Calculated properties

compound  symmetry  theory  bulk modulus [GPa]
K$_{4}$NbO$_{12}$Ta$_{3}$  R-3m  r2SCAN  206